Calculated properties

pyrite-type zinc diselenide was studied in r2SCAN+rVV10, where its shear modulus μ equals 33 GPa and its E equals 86 GPa.
Within r2SCAN+rVV10, cubic Ac1 Mn1 O3 (space group Pm-3m) is found to have a shear modulus μ of 101 GPa and an E of 257 GPa.
clinopyroxene zinc metasilicate (space group C2/c) was studied in r2SCAN+rVV10, where its shear modulus μ equals 55 GPa and its E equals 139 GPa.
monoclinic As2 Ba5 O2 (space group C2/m) was studied in r2SCAN+rVV10, where its shear modulus μ equals 19 GPa and its E equals 48 GPa.
Within r2SCAN, RbRe3As2 (space group C2/m) is found to have a shear modulus μ of 28 GPa and an E of 73 GPa.
monoclinic Cu15 Mg8 Mn1 O32 (space group C2/m) was studied in r2SCAN+U, where its shear modulus μ equals 30 GPa and its E equals 81 GPa.
Within r2SCAN+D4, triclinic Cd1 Ge15 S48 Si16 (space group P1) is found to have a shear modulus μ of 13 GPa and an E of 32 GPa.
Within r2SCAN, tetragonal Al4 Cu15 Ge1 (space group P4/mmm) is found to have a shear modulus μ of 52 GPa and an E of 139 GPa.
Within r2SCAN, rhombohedral Co4 In3 Sn1 (space group R-3m) is found to have a shear modulus μ of 65 GPa and an E of 169 GPa.
Within r2SCAN, tetragonal Al1 Hf4 Si1 (space group P4/mcc) is found to have a shear modulus μ of 85 GPa and an E of 211 GPa.
triclinic Cr1 O5 Ti2 (space group P-1) was studied in r2SCAN+U, where its shear modulus μ equals 93 GPa and its E equals 242 GPa.
Ca2ZnBi2 (space group Cmc21) was studied in r2SCAN+rVV10, where its shear modulus μ equals 22 GPa and its E equals 55 GPa.